Computed values

compound & symmetry & system & method & remark & result \\
\hline
GaLiS$_4$Sn & I$\bar{4}$, No. 82 & - & DFT (r2SCAN) & - & crystallographic density D$_x$ 3.274 g/cc; avg. NN distance r$_{NN}$ 2.325 Å; cell length a 5.680 Å; cell parameter along the c axis 10.18 Å; Li-site bond length averaged over the 4 nearest neighbours 2.456 Å \\
AlLa2 & C2/c & - & SevenNet-l3i5 (machine-learned potential) & doubtful: it relaxed to a cell whose proportions differ from the given one's by over 8% & E$_{form}$ -0.26 eV atom⁻¹ \\
gamma-titanium monoaluminide & - & +1.2% shear strain between [001] and [110] & OFR2 & - & density of states within about 0.2 eV of the Fermi energy 0.851 states/eV per atom; mean Fermi velocity ⟨v$_F$⟩ 3.827 10⁵ m/s; elastic strain energy 0.885 meV/atom; shear stress component 1.478 GPa \\
AlGaSc & P4/nmm, No. 129 & - & r²SCAN-L & doubtful: it includes the strain energy of another functional's geometry & E$_{form}$ -0.50 eV atom⁻¹ \\